{"compound": "tantalum", "space_group": "P4_2/mnm", "system": "Co interstitial defect (Co_i)", "method": "r²SCAN", "remark": "not checked against measurements", "solution energy (against bulk Co) [eV]": 1.44}
{"compound": "reaction CHCHCHCHC* + O* → CHCCHCHC* + OH* on the Ru(10-11) surface", "method": "RPBE//rev-vdW-DF2", "activation barrier from the separately adsorbed reactants [eV]": 1.74}
{"compound": "elementary step CCH2CH2CH(O)CHC* + * → CCHCH2CH(O)CHC* + H* on W(110)", "method": "harmonic transition-state theory on optB88-vdW//rev-vdW-DF2", "remark": "the same calculation in rev-vdW-DF2 missed its lab check on barriers", "log10 of the forward rate constant in s⁻¹ (200 °C)": 9.7, "log10 of the forward rate constant in s⁻¹ (300 °C)": 10.3, "log10 of the forward rate constant in s⁻¹ (400 °C)": 10.8, "log10 of the backward rate constant in s⁻¹ (300 °C, per site at unit coverages)": 7.1}
{"compound": "monoclinic HfO2", "space_group": "P21/c", "system": "C on O's site, on the O site with 3 Hf neighbours at a mean 2.08 Å, net spin 1 μB at charge +3 and 0 μB at charge +2", "method": "HISS", "remark": "it has rearranged away from the named sites; one charge is never the lowest (negative U); the spin is unsure; such values missed their lab check", "relaxation energy (charge +3, from the geometry of charge +2) [eV]": 1.28, "Huang Rhys factor (charge +3, from the geometry of charge +2)": 29, "effective phonon energy (charge +3, along the +3/+2 configuration coordinate) [meV]": 39, "relaxation energy (charge +2, from the geometry of charge +3) [eV]": 1.20, "Huang Rhys factor (charge +2, from the geometry of charge +3)": 28, "effective phonon energy (charge +2, along the +3/+2 configuration coordinate) [meV]": 37}
{"compound": "Sn5Sr3", "space_group": "Cmcm", "system": "r2SCAN structure, axes b < a < c", "method": "r²SCAN + SOC", "ballistic conductance per area (across the (001) plane) [×10¹⁵ S/m²]": 0.241, "ballistic conductance per area (across the (100) plane) [×10¹⁵ S/m²]": 0.168, "ballistic conductance per area (across the (010) plane) [×10¹⁵ S/m²]": 0.234, "ballistic conductance per area (across the (110) plane) [×10¹⁵ S/m²]": 0.229, "ballistic conductance per area (across the (101) plane) [×10¹⁵ S/m²]": 0.200, "ballistic conductance per area (across the (011) plane) [×10¹⁵ S/m²]": 0.244}
{"compound": "amorphous indium gallium zinc oxide with an atomic ratio of In:Ga:Zn = 1:1:4", "system": "O atom (bonded to 4 Zn at 1.99 to 2.09 Å), defect-free, quenched sample 1", "method": "HSE06 on r²SCAN geometries", "remark": "such values missed their lab check; a learned potential made the glass; the sign means little, as η is near 1", "quadrupole coupling C_Q of ¹⁷O [MHz]": -2.10}
{"compound": "solid C6H20N4Si (SMILES CN(C)N[Si](C)(C)NN(C)C)", "system": "molecular crystal, space group P-1, 2 formula units per primitive cell", "method": "r²SCAN-D4//rev-vdW-DF2", "remark": "the same calculation in rev-vdW-DF2 missed its lab check on differences between like compounds; melting and decomposition are ignored; a very soft mode may overstate the entropy and pressure", "log10 of the vapor pressure in Pa (-25 °C)": 1.0, "log10 of the vapor pressure in Pa (25 °C)": 3.9, "log10 of the vapor pressure in Pa (75 °C)": 5.9, "sublimation temperature at a vapor pressure of 1 Torr [K]": 265}
{"compound": "hydroxylated α-Al2O3(0001), with 15.3 bridging OH per nm²", "system": "band of the bend of OH bonded to two Al (3 modes per cell) at the reacting site after the step O-H* + SiCl4 → O-SiCl3* + HCl, 1.4 nm² cell", "method": "GGA-PBEsol", "remark": "such values missed their lab check in r2SCAN+rVV10; the product may have lower forms; less sure, as it couples to atoms that were held", "harmonic wavenumber (intensity-weighted mean) [cm-1]": 837}
{"compound": "isolated Mo atom on a suspended pristine 1H-MoS2 monolayer", "system": "at the transition state for passing through", "method": "r²SCAN+rVV10", "remark": "the saddle is unconfirmed", "deformation energy of the sheet [eV]": 6.88}
{"compound": "beta-Si3N4", "space_group": "P63/m", "system": "interstitial Ir, net spin 1 μB at charge +2 and 2 μB at charge +1", "method": "DD-r²SCAN", "remark": "the carrier changes its orbital on the way; such barriers missed their lab check, and real ones can be far lower", "Marcus capture barrier (hole capture at charge +1) [eV]": 0.11}
{"compound": "pristine TiN(100)", "system": "diethyl sulfide adsorbed, 1.16 nm² cell", "method": "rev-vdW-DF2//r²SCAN+rVV10", "remark": "not checked against measurements", "molecular adsorption energy (negative if bound) [eV]": -0.94}
{"compound": "an isolated pair of neutral Sb and Os atoms", "system": "lowest electronic state found, head-on collision, by centre-of-mass energy", "method": "scalar-relativistic PBE0", "remark": "not checked against measurements; lacks spin-orbit coupling, which matters here", "distance of closest approach (at 1 eV) [Å]": 1.940, "distance of closest approach (at 3 eV) [Å]": 1.870, "distance of closest approach (at 10 eV) [Å]": 1.724, "distance of closest approach (at 30 eV) [Å]": 1.526, "distance of closest approach (at 100 eV) [Å]": 1.255, "distance of closest approach (at 300 eV) [Å]": 1.003}
{"compound": "dissociation of MoO(NH3)(OH)* into MoO(NH3)* and OH* on Mo/N-terminated β-Mo2N(001)", "method": "harmonic transition-state theory on RPBE//rev-vdW-DF2", "log10 of the forward rate constant in s⁻¹ (200 °C)": 1.6, "log10 of the forward rate constant in s⁻¹ (300 °C)": 3.4, "log10 of the forward rate constant in s⁻¹ (400 °C)": 4.8, "log10 of the backward rate constant in s⁻¹ (300 °C, per site at unit coverages)": 12.4}
{"compound": "bare Mo(110)", "system": "bis(diethylamino)silane adsorbed on a full inhibitor layer of butanethiol (bound by BuSH → C4H9S* + ½ H2; 5.9 per nm²), less one molecule per cell,, 1.54 nm² cell, gas at 10 Pa", "method": "transition-state theory on rev-vdW-DF2//r²SCAN+rVV10", "remark": "not checked against measurements; with estimated vibrations", "log10 of the equilibrium fractional coverage by the intact molecule, ignoring reactions (250 °C)": -10.9}
{"compound": "the gas-phase dissociation FeH(CO)3⁻ → Fe(CO)3⁻ + H", "method": "ωB97M-V//ωB97X-D3(BJ)", "remark": "not checked against measurements; the double hybrid and the other functionals disagree; a ground state's spin is unsure", "dissociation energy at 0 K [eV]": 2.83}
{"compound": "Cu-for-W substitution in amorphous Ru46W28N26", "system": "mean over sites", "method": "RPBE on r²SCAN geometries", "remark": "not checked against measurements; a learned potential made the glass; only 2 sites gave a value", "substitution energy (against bulk Cu and bulk W) [eV]": 1.30}
{"compound": "HF2⁻-induced splitting of SiH3-SnH3 (SiGeSn model cluster) at its Si–Sn bond under aqueous conditions", "system": "3 further explicit waters, etchant at 1 mol/L, associative path", "method": "DLPNO-CCSD(T)/CBS//B3LYP-D4 plus ωB97M-V/SMD solvation", "remark": "this method missed its lab check", "Gibbs energy of the product complex relative to the separated reactants (25 °C) [kJ/mol]": -50.2}
{"compound": "gas-phase dissociative ionization e⁻ + GaMe(OH)2 → Ga(OH)2⁺ + CH3 + 2 e⁻", "method": "ωB97M-V//ωB97X-D3(BJ)", "remark": "not checked against measurements", "thermochemical threshold energy at 0 K [eV]": 11.02}
{"compound": "hydroxylated monoclinic ZrO2(-111) facet bearing 4.5 bridging OH groups per square nanometer", "system": "reaction hexyne → C6H10* (in which its C bonds to the surface's O; hexyne = 3-hexyne), 1.33 nm² cell, gas at 10 Pa", "method": "transition-state theory on HSE06-D3(BJ)//r²SCAN+rVV10", "remark": "r2SCAN+rVV10 missed its lab check on sticking probabilities; the product can fall back, so it assumes a further step that takes 1 s; with estimated vibrations", "log10 of the net rate per site in s⁻¹, ignoring competing reactions (150 °C)": -6.9, "log10 of the net rate per site in s⁻¹, ignoring competing reactions (250 °C)": -8.3, "log10 of the net rate per site in s⁻¹, ignoring competing reactions (350 °C)": -9.4, "log10 of the net rate per site in s⁻¹, ignoring competing reactions (450 °C)": -10.1}
{"compound": "P-4m2 Si3Ge doped with 1.5×10²¹ cm⁻³ N (12.5% of the Ge sites)", "system": "ordered alloy, periodic array of neutral dopants, at the undoped r2SCAN lattice, site symmetry m, no spin-orbit coupling", "method": "LAK on r²SCAN geometries", "remark": "not checked against measurements; another form is close in energy, and other methods may prefer it", "shift on doping of the fourth-lowest level into which the conduction band edge splits (majority spin) [eV]": 0.724, "spectral weight of the fourth-lowest level into which the conduction band edge splits (majority spin) [%]": 19}
{"compound": "gas-phase reaction Zr(iPr)(NMe2)3 → Zr(NMe2)3 + iPr", "method": "PBE0-D3(BJ)", "remark": "not checked against measurements", "bond dissociation enthalpy at 298 K [kJ/mol]": 253.1, "reaction entropy at 298 K and 1 bar [J/(mol K)]": 187}
{"compound": "(10-10) slab in vacuum with 6 cation layers cleaved from bulk wurtzite GaN (space group P6_3mc)", "system": "2×1 cell, with 1 NH3 taken up on each face per 33 Å² cell", "method": "r²SCAN+rVV10", "remark": "not checked against measurements; sensitive to the arrangement of H", "magnitude of the difference between its faces' vacuum levels [eV]": 0.00, "change in ionisation energy from the bare film (from the bulk band edge, mean of both faces) [eV]": -0.65}
{"compound": "gaseous NbCl2⁻", "system": "triplet, anion of: niobium dichloride", "method": "ωB97X-D3(BJ)", "remark": "a ground state's spin is unsure", "harmonic wavenumber (mode 1 of 4 in ascending order) [cm-1]": 56, "harmonic wavenumber (mode 2 of 4 in ascending order) [cm-1]": 56, "harmonic wavenumber (mode 3 of 4 in ascending order) [cm-1]": 317, "harmonic wavenumber (mode 4 of 4 in ascending order) [cm-1]": 368}
{"compound": "amorphous indium gallium zinc oxide with an atomic ratio of In:Ga:Zn = 2:2:1", "system": "O atom (bonded to 2 In, 1 Ga and 1 Zn; 2.85 Å from the defect) at interstitial H (charge -1; as H on metal; nearest metals Ga at 1.8 Å, In at 2.0 Å, In at 2.7 Å, In at 3.0 Å and Ga at 3.0 Å)", "method": "r²SCAN", "remark": "not checked against measurements; a learned potential made the glass; usually not the lowest form at this charge; without the cell's charged background, about 0.2 eV higher per unit of positive charge; with the core hole its sign may differ", "initial-state O 1s binding-energy shift (relative to its element's mean in the defect-free film) [eV]": 0.22, "initial-state O 1s binding-energy shift (relative to the same atom without the defect) [eV]": 0.11}